Simulation summary

PET-OMat-S (machine-learned potential) run on HfZrSi₂O₈ (space group #89) finished: volume = 10 Å³ per atom
r²SCAN run on Nb2GaC MAX phase (space group P63/mmc), -0.5% uniaxial strain along [0001] finished: lattice constant a = 3.143 Å, lattice constant c = 13.48 Å, density = 7.702 g/cm³, mean distance to the nearest neighbour = 2.343 Å, shortest distance from Ga to its first shell of neighbours = 2.816 Å, longest distance from Ga to its first shell of neighbours = 3.143 Å [expt.: unstrained Nb2GaC (Cr2AlC type, P63/mmc): a = 3.131 Å; unstrained Nb2GaC (P63/mmc): density 7.73 g/cm³ (theoretical density from lattice parameters)]
r2SCAN-L run on PbSnCdSe₃ (space group #44) (remark: doubtful: it includes the strain energy of another functional's geometry) finished: energy of formation = -0.6 eV per atom
LDA run on CrCu3 (space group I4/mmm), on the lattice of CrAu3 finished: net moment = 0.0 μB per atom
AM05 run on CaReF6 (space group R-3m) (remark: doubtful: it includes the strain energy of another functional's geometry) finished: energy of formation = -2.5 eV per atom
rev-vdW-DF2 run on montroydite (HgO) (space group #62), ε_biax = -2.4% in the (010) plane, all other strains zero finished: energy relative to the unstrained cell = 9.788 meV/atom, mean in-plane stress, positive in tension = -3.929 GPa
r²SCAN run on PbSnO₃ (space group #221), cell parameters taken from PbTiO₃ finished: mean electron mass = 0.30 electron masses
OFR2 run on C₈H₁₀ (space group #14), at p = 4 GPa finished: mean electron mass = 1.77 electron masses